Calculated properties

With DFT-r2SCAN, we obtain for Sb at the Cu/TiN coincidence phase boundary with (111) planes facing each other and Ti-terminated TiN (most stable solute position, Γ = 1/0.66 atoms/nm², 4:3 interface supercell, twisted by 30°, TiN lattice strained -2.4% and -2.4%) (remark: an idealized interface, with no sites tried inside the TiN) a r$_{min}$(Sb–Cu) measured from the solute of 2.51 Å, a r$_{min}$(Sb–Ti) measured from the solute of 2.82 Å, a Q$_{Bader}$(Sb solute) of -0.46 e and a Sb solute Voronoi volume of 13.5 Å³.